Computed values

crystal & symmetry & case & theory & remark & result \\
\hline
a free-standing (001) film of 2 cation layers cut from polar orthorhombic (Pca21) HfO2 & - & polar axis c, with 2 H2O taken up on each face per 26 Å² cell & LDA on r2SCAN+rVV10 geometries & the same calculation in r2SCAN+rVV10 missed its lab check; includes the effect of the field from its faces' net charge; it may have no barrier to the lower form; rough, as the bare film leaves this phase; only metastable & adsorption energy per H2O relative to the bare film (negative if favorable) -1.738 eV \\
In-Ga-O in the amorphous phase (In:Ga at. ratio 1:5) & - & O atom (bonded to 3 Ga; 3.05 Å from the defect) at an O vacancy holding one H (charge +1; as H on metal; the missing O was bonded to 1 In and 2 Ga; nearest metals Ga at 1.7 Å, In at 2.1 Å, Ga at 2.3 Å, Ga at 3.2 Å and Ga at 3.4 Å) & HSE06 on r2SCAN geometries & such values missed their lab check; a learned potential made the glass & ¹⁷O quadrupole coupling C_Q (eQV_zz/h) 5.64 MHz \\
shorted Hf0.5Zr0.5O2-based FeCAP (Pca21 phase, (001) orientation) with CoSi2(001) electrodes terminated by silicon & - & 8 cation planes thick, ordered alloy, fluorite-type CoSi2 strained to fit the film, abrupt single-domain model, polarization counted from cubic fluorite, with 1/2 O removed for each outermost cation at its top interface, polarized away from the top interface & r2SCAN+rVV10 & not checked against measurements & average out-of-plane polar displacement of cations relative to anions in the bulk 0.29 angstrom \\
In on Si's site near the interface of amorphous SiO2 on amorphous InGaZnO4 & - & 0.3 Å into the amorphous SiO2 from interface 2, at a site bonded to 4 O, Fermi level at the VBM of amorphous InGaZnO4, against tetragonal In and Si & r2SCAN & one site in one model; not checked against measurements & formation energy (q = 0) 6.10 eV; formation energy (q = -1) 6.20 eV \\
tetragonal ZrO2:La,V (P42/nmc, 3.12% La and 3.12% V relative to all cations) & - & unstressed, disorder represented by a single Zr30LaVO64 quasirandom cell & r2SCAN+rVV10 & not checked against measurements & K_VRH 186 GPa; isotropic aggregate shear modulus, (G_V + G_R)/2 63 GPa \\
zincite (zinc monoxide) & - & Mn_Zn center, neutral defect with 5 unpaired electrons, concentration 1 × 10²⁰ cm⁻³ & HSE06 (partly with r2SCAN force constants) + T-matrix and Boltzmann transport & the same calculation in r2SCAN missed its lab check; leaves out scattering by the defect's spin or reorientation; the longest shear waves are probably too slow & mean defect-induced phonon scattering rate at 0.5 THz 0.0048 ns⁻¹; mean defect-induced phonon scattering rate at 1 THz 0.055 ns⁻¹ \\
amorphous mixed oxide of indium, gallium and zinc in the atomic proportions 5:1:6 & - & Zn atom (bonded to 4 O; 3.77 Å from the defect) at an O vacancy holding one H (charge +1; as H on metal; the missing O was bonded to 2 In and 1 Ga; nearest metals Ga at 1.8 Å, In at 2.5 Å, In at 2.5 Å, Zn at 3.2 Å and In at 3.6 Å) & r2SCAN & such values missed their lab check; a learned potential made the glass & C_Q(⁶⁷Zn) -20.9 MHz; asymmetry parameter η of the electric field gradient tensor 0.40 \\
the reaction chd* → cyclo[CH2CHCHCHCHCH]* + H* on Rh(111) precovered with 7.9 CO per nm² & - & 1.01 nm² cell, chd: 1,3-cyclohexadiene & rev-vdW-DF2 & not checked against measurements & reaction energy relative to isolated adsorbed species, without coadsorbate interactions -0.27 eV \\
diamond-cubic germanium & Fd-3m & nearest-neighbor As_Ge–N_Ge pair, at the measured lattice, charge 0, C3v symmetry, local vibrational mode: the only one, 2-fold degenerate & r2SCAN & - & isotopic shift in harmonic frequency on replacing the defect's ¹⁴N with ¹⁵N -17.8 cm^-1 \\
Mo(110) with no preadsorbed species & - & band of the C-O stretch of O bonded to C and two Mo (the 2nd highest in wavenumber of 3 such; one mode per cell) at the reacting site after the step Ru(dmbd)(CO)3 → Ru(dmbd)(CO)2* + CO* (dmbd = 2,3-dimethylbutadiene), supercell cross-section 1.1 nm² & rev-vdW-DF2 & such values missed their lab check in r2SCAN+rVV10; the product may have lower forms & wave number (harmonic) 1110 cm^-1 \\
a Si vacancy near the interface of Si4O5N2 on Si(001) & - & 3.3 Å into the Si from interface 2, at a site bonded to 4 Si & r2SCAN & one site in one model; includes a wider rearrangement of the stack; the carrier is trapped on other atoms nearby; its rebonding leaves an atom further out short of a bond; not converged with the cell's size; a broken-symmetry spin state; the same calculation in HSE06 missed its lab check & thermodynamic transition level ε(+1/0) relative to the Si valence band maximum 0.09 eV \\
ferroelectric o-phase (Pca21) HfO2 (001) layer between two grounded Mo (110) contacts & - & 8 cation planes thick, bcc Mo strained to fit the film, abrupt single-domain model, polarization counted from cubic fluorite, with 1/2 O added for each outermost cation at its top interface, polarized toward the top interface & LDA on r2SCAN+rVV10 geometries & the same calculation in HSE06 missed its lab check & electron Schottky barrier height with polarization pointing away from the interface 1.49 eV; electron Schottky barrier height with polarization pointing toward the interface 1.36 eV; Schottky barrier for holes Φ_Bp (P away from the contact) 2.79 eV; p-type SBH (polarization into the interface) 2.92 eV \\
dissociation of Nb(CH3)3Cl2* into Nb(CH3)2Cl2* and CH3* on the Si-terminated NbSi2(10-12) slab precovered by N(CH3)2 at 3.3 per nm² & - & cell cross-section 1.53 nm^2 & rev-vdW-DF2 & this method missed its lab check on clean surfaces' barriers; the layer rearranges into a higher form than its reference, and a lower one may exist; the search may have missed a lower arrangement of the layer & reaction barrier measured from the adsorbed reactant 0.22 eV; E_TS relative to the gas-phase reactant -0.65 eV; transition-state destabilisation relative to the clean surface, both energies referenced to the gas (positive = less stable) 0.90 eV \\
amorphous In-Ga oxide (In:Ga = 2:1) & - & O atom (bonded to 2 In and 1 Ga; 3.68 Å from the defect) at an O vacancy holding two H (charge +2; as one H on metal and a hydroxyl; the missing O was bonded to 2 In and 1 Ga; nearest metals Ga at 1.9 Å, In at 2.2 Å, In at 2.2 Å, In at 3.4 Å and In at 3.7 Å) & LAK on r2SCAN geometries & such values missed their lab check; a learned potential made the glass & ¹⁷O quadrupole coupling C_Q (eQV_zz/h) 5.39 MHz \\
Mg_Al at the Al-terminated θ-CuAl2(001)/TiN(001) coincidence interface & - & areal solute density 1/0.72 nm⁻², commensurate 1:4 surface cells, θ = 0°, ε(TiN) = 0.3%, 0.3% & r2SCAN & not checked against measurements; an idealized interface, with no sites tried inside the TiN & solute segregation energy to the energetically preferred site from a substitutional site in bulk CuAl2 (negative if bound) -0.06 eV \\
α-quartz silicon(IV) oxide & - & nearest-neighbor Hf_Si–Cu_i pair, charge 0, spin 1/2, about C1 symmetry, nucleus: O with 1 Si at 1.59 Å and 1 Hf at 1.98 Å, 2.56 Å from the atom with the most spin & r2SCAN on HSE06 geometries & this charge is never the stable one; in a test radical the isotropic part was over 25% off the all-electron value & isotropic ¹⁷O hyperfine constant A_iso -51.5 MHz; anisotropic ¹⁷O hyperfine coupling constant b (A∥ = a + 2b) -15.2 MHz \\
Al(C2H5)Cl2(ads) on Ni2Al3(10-11) with Al termination & - & - & rev-vdW-DF2 & this method missed its lab check & ΔE_ads (negative for stable adsorption) -2.41 eV; formation energy relative to Al(s), CH4(g), HCl(g) and H2(g) -3.16 eV \\
interstitial H near the Si(111)/Si3N4 interface & - & 0.6 Å into amorphous Si3N4 from interface 1, bonded to 1 N at charge +1 and to 1 Si at charge -1, E_F at the Si VBM, H2 molecule reference & r2SCAN & one site in one model; not checked against measurements & formation energy (q = +1) -0.08 eV; formation energy (q = -1) 1.47 eV \\
layer of atomic O on the Si-terminated hexagonal MoSi2(10-11) surface & - & 9.8 at./nm² of O & rev-vdW-DF2 & this method missed its lab check on pure metals; the layer reconstructs the surface, and other reconstructions may be lower & average O adsorption energy referenced to gaseous H2O less H2, negative if exothermic -1.34 eV \\
4H-SiC & P63mc & Cl on C's site next to Si on C's site, 4H polytype, charge +2, spin 1/2, on the hexagonal site of C and the quasi-cubic site of C, about Cs symmetry, nucleus: Si with 3 C at 1.84 Å, 1 Cl at 2.54 Å and 3 Si at 2.62 to 2.64 Å, with the most spin & DD-PBE0 on HSE06 geometries & the isotropic part lacks core polarization & A_iso(²⁹Si) -133 MHz; ²⁹Si anisotropic hyperfine parameter b (with A∥ = a + 2b) -46.3 MHz \\
HfSiO4 & I41/amd & Ru on Si's site & DD-RSH-CAM & a further charge may be stable; the carriers may be the host's own; a charge may not be stable & q_max (stable charge states) 3 e \\
surface reaction (CH3)2NNH2_ads → CH3N(CH2)NH2_ads + H_ads on Ru(0001) with 2.9 × 10¹⁴ cm⁻² of preadsorbed CH2CHCH2 & - & cell cross-section 1.02 nm^2 & harmonic transition-state theory on rev-vdW-DF2 & this method missed its lab check on clean surfaces' barriers; any barrier to entering the layer is left out; may be too fast, as any rise to the separated fragments isn't counted & common logarithm of the reaction probability per surface collision from the gas phase at 300 °C, layer blocking not included -0.7 \\
the reaction Al(CH3)2Cl* → Al(CH3)2* + Cl* on Al/Cu-terminated θ-CuAl2(101) & - & - & RPBE//rev-vdW-DF2 & this method puts whole depositions too far uphill & reaction energy relative to isolated adsorbed species, without coadsorbate interactions 0.06 eV \\
bare (111)-oriented aluminum surface & - & O atom (bonded to 3 Al of the surface) of reacted NO (split into N (on Al) and O (on Al)), 0.91 nm⁻² coverage & r2SCAN ΔSCF on r2SCAN+rVV10 geometries & its lab check passed, but had no case like this; other products may be lower & BE(O 1s) relative to the Fermi edge with single-line experimental calibration 530.95 eV \\
non-passivated silicon(111)-(2×2) bearing adatoms and rest atoms & - & etch step COF2(g) → COF (on 1 Si) + F (on 1 Si) (COF2 breaking its C-F bond), 1.54 nm^2 surface supercell & r2SCAN+rVV10 & not checked against measurements; a barrierless path may exist; a higher saddle may lie on the way; other bonds change too; the path starts from an adduct; the saddle covers only a later part of the step & barrier height measured from the initial state of the reaction path 1.07 eV; transition-state energy vs. reactants at infinite separation -0.57 eV \\
HCHO adsorbed on η2-CuAl(001) terminated by Al and Cu (axes b < c < a) & - & - & detailed balance with unit sticking on RPBE//rev-vdW-DF2 & the same calculation in rev-vdW-DF2 missed its lab check on binding energies & log10(k_d/s⁻¹) for desorption at 200 °C 0.8; log10(k_d/s⁻¹) for desorption at 300 °C 3.6; log10(k_d/s⁻¹) for desorption at 400 °C 5.5 \\
amorphous mixed oxide of indium, gallium and zinc in the atomic proportions 1:4:1 & - & O atom (bonded to 3 Ga; 3.82 Å from the defect) (the lower in coupling of 2 such) at an O vacancy holding two H (charge 0; as two H on metals; the missing O was bonded to 2 Ga and 1 Zn; nearest metals Ga at 1.8 Å, Ga at 2.4 Å, Zn at 2.6 Å, Ga at 3.0 Å and Ga at 3.6 Å) & r2SCAN & such values missed their lab check; a learned potential made the glass; includes a lasting rearrangement of the glass & ¹⁷O quadrupole coupling C_Q (eQV_zz/h) 5.53 MHz; asymmetry parameter η of the electric field gradient tensor 0.43 \\
GaN(0001) with 3 F per 4 outermost Ga atoms, after adsorbing 7.6 HF per nm² & - & 1.05 nm^2 surface supercell & r2SCAN+rVV10 & a rebuilt layer, which a real surface needn't reach; the polar slab has an unscreened field & initial mean Bader charge on lifted surface Ga with 3 bonds to added F 1.80 e; mean Bader charge after the modification, lifted surface Ga bonded to 3 F of the added atoms 2.18 e; mean length of the intact back bonds to F before the modification (lifted surface Ga bonded to 3 F of the added atoms) 1.950 Å; mean length of the intact back bonds to F after the modification (lifted surface Ga bonded to 3 F of the added atoms) 1.936 Å \\
ZrO2 with the monoclinic P21/c structure and dual cation substitution by Ba (6.25%) and W (6.25%) & - & unstressed, disorder represented by a single Zr28Ba2W2O64 quasirandom cell & HSE06 on r2SCAN+rVV10 geometries & not checked against measurements & energy referenced to the polar Pca21 structure -48.4 meV per formula unit \\
W (wolfram) & Im-3m & periodically ordered alloy containing 1 Si_W per 16 W lattice sites, charge-neutral W15Si cell with Pm-3m symmetry, uniaxial tensile loading along [100], all other stress components relaxed to zero & r2SCAN & - & bond length d of the most stretched W–W pair at a tensile strain of 12.5% 3.541 angstrom; bond length d of the most stretched W–W pair at a tensile strain of 14% 3.602 angstrom; bond length d of the most stretched W–W pair at a tensile strain of 15% 3.639 angstrom; bond length d of the most stretched W–W pair at a tensile strain of 16.2% 3.697 angstrom; bond length d of the most stretched W–W pair at a tensile strain of 17.5% 3.750 angstrom \\
tetragonal HfO2:Ba,W (P42/nmc, 3.12% Ba and 3.12% W relative to all cations) & - & unstressed, disorder represented by a single Hf30BaWO64 quasirandom cell & HSE06 on r2SCAN+rVV10 geometries & the same calculation in r2SCAN+rVV10 missed its lab check; the tetragonal cell is distorted, and is tetragonal only on average & energy referenced to the polar Pca21 structure 36.1 meV per formula unit \\
WSi2 (tungsten silicide) & I4/mmm & P_i center, most favorable site, P coordination: 4 Si + 3 W, host Si off-lattice & r2SCAN & - & Bader charge on P -1.50 e; P Bader volume 14.8 Å^3 \\